Compound & Space group & Case & Method & Result \\
\hline
Sr2H3I & P-3m1 & (10-12) surface & r²SCAN & surface energy σ 0.41 J/m2 \\
Ba2CoGe2O7 & C2/c & double counting: following, bands: pbesol, kelvin: 300 & PBEsol+DMFT at 300 K & magnetic-ion PDOS normalized to the total DOS at the poorer DMFT gap edge (0 when the gap is absent or determined by a wide band) 2 % \\